Calculations on scandium impurity atoms dissolved in Ta in Im-3m with RPBE on r2SCAN geometries (remark: the same calculation in r2SCAN missed its lab check on differences between solutes) yield a Q_vac (equilibrium, from the most stable site) of 3.16 eV.